Simulation summary

tetragonal Ag2BaLi4 (P42/mnm); DFT-r2SCAN; optical dielectric constant (real part, 633 nm): -11; imaginary part of the dielectric function at 633 nm: 5.3
YHgIn2 (P4/mmm); DFT-r2SCAN; optical dielectric constant (real part, 633 nm): -20; imaginary part of the dielectric function at 633 nm: 24
NbV2Al2 (C2/m); DFT-r2SCAN; optical dielectric constant (real part, 633 nm): 1.7; imaginary part of the dielectric function at 633 nm: 23
Ba4Ag3Al (Pmm2); DFT-r2SCAN; optical dielectric constant (real part, 633 nm): -5.8; imaginary part of the dielectric function at 633 nm: 8.4
tetragonal Al4CoY2Ge2 (I4/mmm); DFT-r2SCAN; optical dielectric constant (real part, 633 nm): 7.9; imaginary part of the dielectric function at 633 nm: 19
monoclinic Ga2Ni4Sr3 (C2/m); DFT-r2SCAN; optical dielectric constant (real part, 633 nm): -3.6; imaginary part of the dielectric function at 633 nm: 12
Ga2GeTe4 (I-42m); r²SCAN+rVV10; optical dielectric constant (real part, 633 nm): 13; imaginary part of the dielectric function at 633 nm: 6.9
LaInGe (Cmcm); DFT-r2SCAN; optical dielectric constant (real part, 633 nm): 0.22; imaginary part of the dielectric function at 633 nm: 25
monoclinic Sc2YLaSe4 (P2/m); DFT-r2SCAN; optical dielectric constant (real part, 633 nm): -3.3; imaginary part of the dielectric function at 633 nm: 3.0
cubic BiNb6Ta (Pm-3); DFT-r2SCAN; optical dielectric constant (real part, 633 nm): -3.0; imaginary part of the dielectric function at 633 nm: 27
orthorhombic Au9Mg3Ca2 (C222); DFT-r2SCAN; optical dielectric constant (real part, 633 nm): -11; imaginary part of the dielectric function at 633 nm: 19
cubic Au3Y (Pm-3n); DFT-r2SCAN; optical dielectric constant (real part, 633 nm): 0.67; imaginary part of the dielectric function at 633 nm: 22
tetragonal Ga4IrRh3 (P4/mmm); DFT-r2SCAN; optical dielectric constant (real part, 633 nm): 5.4; imaginary part of the dielectric function at 633 nm: 16
tetragonal GaIr2Li4Si (P-4m2); DFT-r2SCAN; optical dielectric constant (real part, 633 nm): -9.5; imaginary part of the dielectric function at 633 nm: 15
tetragonal Ga2Ir2Y (I4/mmm); DFT-r2SCAN; optical dielectric constant (real part, 633 nm): -1.9; imaginary part of the dielectric function at 633 nm: 21
tetragonal BiAu7Ba2 (P-4m2); DFT-r2SCAN; optical dielectric constant (real part, 633 nm): -6.6; imaginary part of the dielectric function at 633 nm: 14
Ni16Ta6Si7 G phase; DFT-r2SCAN; optical dielectric constant (real part, 633 nm): 6.3; imaginary part of the dielectric function at 633 nm: 29
Ru2CrSn (Fm-3m); DFT-r2SCAN; optical dielectric constant (real part, 633 nm): 18; imaginary part of the dielectric function at 633 nm: 37
tetragonal Al4CoBaSi2 (P4/mmm); DFT-r2SCAN; optical dielectric constant (real part, 633 nm): 8.6; imaginary part of the dielectric function at 633 nm: 22
tetragonal CuBaTe2S4 (I-42m); DFT-r2SCAN; optical dielectric constant (real part, 633 nm): -2.2; imaginary part of the dielectric function at 633 nm: 6.5
tetragonal SnZn4Au4 (I4/m); DFT-r2SCAN; optical dielectric constant (real part, 633 nm): -29; imaginary part of the dielectric function at 633 nm: 21
tetragonal SnAlPt5 (P4/mmm); DFT-r2SCAN; optical dielectric constant (real part, 633 nm): -4.3; imaginary part of the dielectric function at 633 nm: 28
tetragonal ordered Zr3In0.75Al0.25 (P4/mmm); DFT-r2SCAN; optical dielectric constant (real part, 633 nm): -0.37; imaginary part of the dielectric function at 633 nm: 21
orthorhombic ordered Sn0.2Ge0.8Te (Immm); r²SCAN+rVV10; optical dielectric constant (real part, 633 nm): -35; imaginary part of the dielectric function at 633 nm: 39